Computed values

cesium gallium oxide CsGaO₂ in Cmce; r²SCAN; calculated min. direct gap 3.86 eV
Cs2BiNbO6 in C2/m; r²SCAN; calculated min. direct gap 2.19 eV
cesium thulium oxide Cs₃TmO₃ in C2/m; HSE (remark: 4f levels left out); calculated min. direct gap 3.74 eV
Hg₄SeF₆ in Fd3̄m; r²SCAN; calculated min. direct gap 0.95 eV